Calculated properties

DFT (LDA) gives MgBeZnTe₃ (Imm2) a calculated band gap of 1.77 eV.
DFT-PBEsol predicts that MgCd2O3 (P-3m1) (remark: without LO-TO splitting) has a highest Γ-point phonon frequency of 496 cm⁻¹.
HISS gives AuCuGa2Te2Se2 (C2) a volume of 25.5 Å³ per atom.
PET-MAD-S 1.6+D3(BJ) (machine-learned potential) predicts that YFBr₂ (P6₃/mmc) has a volume of 24.0 Å³ per atom.